Calculations on a neutral tellurium vacancy defect in AuIr$_{2}$Te$_{4}$ in Fd-3m (supercell size: 56 atoms, reference: pure elements) with PBEsol yield a formation energy of 2.9 eV.

With SCAN+rVV10, we obtain for a two-dimensional (2D) nanosheet of Mo2SSeTe2 in Cm (2-layer-thick film) (remark: doubtful) an electron affinity of 4.1 eV.

Calculations on NiMg$_{4}$O$_{5}$ in C2/m with PBEsol yield a formation energy of -2.3 eV per atom.

Calculations on PbSr$_{4}$Se$_{5}$ in I4/m with PBEsol+D3 (remark: doubtful: it includes the strain energy of another functional's geometry) yield a formation energy of -1.9 eV per atom.

Calculations on MnVZr$_{2}$Ge$_{2}$ in P-4m2 with LDA yield a magnetic moment of 0.2 μB per atom.

With SCAN, we obtain for Sn$_{2}$Si$_{5}$ in P1 a density of states within about 0.4 eV of the Fermi level of 0.087 states/eV per atom.

Calculations on a gallium-for-aluminum substitution in AlNiPtLa in R3m (1-in-8 replacement) with r2SCAN+SOC yield a density of states within about 0.4 eV of the Fermi level of 0.554 states/eV per atom.

Calculations on Na$_{3}$BrI$_{2}$ in I4/mmm with PET-OMAD-S (machine-learned potential) (remark: without LO-TO splitting) yield a highest zone-center phonon of 158 cm⁻¹.

Calculations on neutral interstitial oxygen in NiIr$_{4}$Ca$_{2}$P$_{3}$ in P-4m2 (supercell size: 30 atoms, reference: pure elements) with PBEsol yield a formation energy of -0.8 eV.

With TM, we obtain for Ta2WO6 in P42/mnm (remark: doubtful: it includes the strain energy of another functional's geometry) a formation energy of -2.3 eV per atom.

Calculations on the (10-10) surface of Ba2SrS3 in P-3m1 (7.6 Å film) with LDA yield an ionization energy of 5.0 eV.

Calculations on PtTaS$_{2}$Se$_{2}$ in Cm with r2SCAN (remark: doubtful: it includes the strain energy of another functional's geometry) yield a formation energy of -0.7 eV per atom.

Calculations on neutral antisite gallium on the magnesium sublattice in GaCu$_{2}$Y$_{3}$Mg$_{3}$ in P31m (supercell size: 27 atoms, reference: pure elements) with SOGGA (remark: doubtful: it includes the strain energy of another functional's geometry) yield a formation energy of -0.8 eV.

With PBEsol, we obtain for a neutral magnesium vacancy defect (next to 3 S and 1 Se) in Cd$_{2}$Mg$_{2}$S$_{3}$Se in R3m (supercell size: 32 atoms, reference: pure elements) (remark: doubtful) a formation energy of 5.4 eV.

Calculations on neutral interstitial carbon in Pd$_{14}$MnTi in P4/mmm (supercell of 32 atoms) with r2SCAN yield a density of states within about 0.4 eV of the Fermi level of 0.827 states/eV per atom, a spin polarisation near the Fermi level of -8.96 % and a largest spin moment on one atom of 4.207 μB.

With OFR2, we obtain for Pt$_{2}$TiZrSi$_{2}$ in Pmc2$_{1}$ (remark: doubtful: the average over energy may be far from the value at the Fermi level itself, and can even change the other way) a density of states within about 0.4 eV of the Fermi level of 0.362 states/eV per atom.

With HSE06, we obtain for the (110) surface of SrNi2In2 in C2/m (11.4 Å film) (remark: doubtful: it includes the strain energy of another functional's geometry) a surface energy of 0.9 J/m².

With PET-OMat-S (machine-learned potential), we obtain for the potassium chromium disulfide(11-20) surface in P-3m1 (5.4-Å-thick slab) a surface energy of 0.5 J/m².

Calculations on neutral interstitial nitrogen in YSiO in R-3m (supercell size: 24 atoms, reference: pure elements) with r2SCAN yield a formation energy of 0.8 eV.

With HSE06, we obtain for a neutral arsenic vacancy defect (site 1 of 2) in Y$_{4}$As$_{3}$Te in P6$_{3}$/mmc (supercell of 48 atoms) a density of states within about 0.4 eV of the Fermi level of 0.259 states/eV per atom.

With r2SCAN, we obtain for the (010) surface of K2AuAgO4 in Amm2 (4.3 Å film) an electron affinity of 2.7 eV.

With PBEsol, we obtain for a silicon-for-gallium substitution (14-fold site) in Ga$_{4}$PtRu$_{3}$ in R-3m (1-in-16 replacement) a substitution energy of -0.7 eV.

With rVV10, we obtain for SnGeTe3 in P-31m (remark: without LO-TO splitting) a highest zone-center phonon of 249 cm⁻¹.

With PBEsol, we obtain for a neutral calcium vacancy defect in AlAuCa in P31m (supercell size: 27 atoms, reference: pure elements) a formation energy of 2.5 eV.

Calculations on Rh3Zn in P63/mmc with HSE06 yield a density of states within about 0.4 eV of the Fermi level of 0.595 states/eV per atom.

With r2SCAN, we obtain for the (10-10) surface of Ti3AsSe3 in P63/m (8.5 Å film) a mean distance to the nearest neighbour of 2.479 Å, a distance between the film's outermost nuclei of 7.801 Å and a shortest distance between two atoms of 2.397 Å.

Calculations on the CdMgS$_{2}$(100) surface in P-4m2 (10.2-Å-thick slab) with HLE17 yield a computed band gap of 3.1 eV.

With r2SCAN, we obtain for a neutral C vacancy (next to 3 Cr and 3 Ta) in TaCr3Al2C2 in P3m1 (32-atom cell) a density of states within about 0.4 eV of the Fermi level of 0.618 states/eV per atom.

With PET-OMat-S (machine-learned potential), we obtain for Sn substituting for Si (site 6 of 7) in Si7C3Ge4 in P1 (1 in 14) a substitution energy of 0.6 eV.

Calculations on the HgCd$_{4}$Se$_{5}$(11-20) surface in R3m (4.3-Å-thick slab) with HSEsol yield an ionization energy of 6.2 eV.

With mBEEF, we obtain for a titanium-for-tungsten substitution in BWO in Aea2 (1-in-4 replacement) (remark: doubtful: it includes the strain energy of another functional's geometry) a substitution energy of 0.7 eV.

Calculations on a neutral tin vacancy defect in SnCu$_{2}$MgSe$_{4}$ in I-42m (supercell of 32 atoms) with revPBE0 (remark: doubtful: the moment doesn't fit the electron count, so bands are partly filled on this k-mesh) yield a computed widest gap near the Fermi level of 0.530 eV, a computed gap between filled and empty levels of 0.000 eV, a net spin moment of the cell of 1.75 μB and a largest spin moment on one atom of 0.155 μB.